Simulation summary

otherwise clean GaAs(001) with the c(4×4)α reconstruction, reaction AsH2C(CH3)3(g) + CH3* → AsHC(CH3)3* + CH4(g) (exchange with a surface group; the molecule's H atom bonds to the surface group's C atom, and the rest of the molecule stays on the surface) at a surface Ga atom, neighbouring As bonded to H, the block's central dimer, 1.28 nm² in-plane cell; r2SCAN+rVV10; H-C distance at the transition state (a bond that the reaction forms): 1.37 Å; As-H distance at the transition state (a bond that the reaction breaks): 1.92 Å; Ga-C distance at the transition state (a bond that the reaction breaks): 2.20 Å; lower bound on the transition state's imaginary frequency: 1107 cm-1
hydroxylated monoclinic HfO2(-111), with 2.3 terminal OH, 2.3 bridging OH and 2.3 H2O per nm², reaction O-H* + InMe3 → O-InMe2* + CH4 (first ligand exchange), 1.31 nm² cell; r2SCAN+rVV10; H-C distance at the transition state (a bond that the reaction forms): 1.41 Å; In-O distance at the transition state (a bond that the reaction forms): 2.17 Å; O-H distance at the transition state (a bond that the reaction breaks): 1.24 Å; In-C distance at the transition state (a bond that the reaction breaks): 2.45 Å; lower bound on the transition state's imaginary frequency: 1057 cm-1